First-principles data

## cubic Be$_2$Os (space group Fd$\bar{3}$m), compare: mixture
BEEF-vdW results
BEEF-vdW formation energy: -0.260 eV atom⁻¹
standard deviation σ$_{BEEF}$ of the formation energy E$_f$: 0.020 eV atom⁻¹
ensemble error estimate for the energy with respect to the mixture of competing phases: 46 meV per atom
ensemble probability of stability against decomposition into its competing phases: 38 %

## orthorhombic ordered Ba$_{0.5}$Sr$_{0.5}$HfO$_3$ (space group Imm2), compare: elements
BEEF-vdW results
BEEF-vdW formation energy: -3.390 eV atom⁻¹
standard deviation σ$_{BEEF}$ of the formation energy E$_f$: 0.318 eV atom⁻¹

## hexagonal Al$_2$BeO$_4$ (space group P6$_3$mc), compare: structure
BEEF-vdW results
BEEF-vdW formation energy: -2.930 eV atom⁻¹
standard deviation σ$_{BEEF}$ of the formation energy E$_f$: 0.362 eV atom⁻¹
uncertainty in the energy above the trial's reported lower-energy polymorph: 14 meV per atom
fraction of the ensemble placing it below the lower-energy structure in its trial report: 2 %
measured: Al2BeO4 (Pnma): formation enthalpy -2301 kJ/mol (298 K)

## orthorhombic Al$_6$Pt$_5$Y$_3$ (space group Immm), compare: elements
BEEF-vdW results
BEEF-vdW formation energy: -1.083 eV atom⁻¹
standard deviation σ$_{BEEF}$ of the formation energy E$_f$: 0.144 eV atom⁻¹

## rhombohedral ordered Zr$_{0.2}$Ti$_{0.8}$N (space group R$\bar{3}$m), compare: mixture
BEEF-vdW results
BEEF-vdW formation energy: -1.612 eV atom⁻¹
standard deviation σ$_{BEEF}$ of the formation energy E$_f$: 0.229 eV atom⁻¹
ensemble error estimate for the energy with respect to the mixture of competing phases: 6 meV per atom
ensemble probability of stability against decomposition into its competing phases: 0.0 %

## monoclinic B$_3$Nb (space group C2/m), compare: mixture
BEEF-vdW results
BEEF-vdW formation energy: -0.503 eV atom⁻¹
standard deviation σ$_{BEEF}$ of the formation energy E$_f$: 0.099 eV atom⁻¹
ensemble error estimate for the energy with respect to the mixture of competing phases: 9 meV per atom
ensemble probability of stability against decomposition into its competing phases: 0.0 %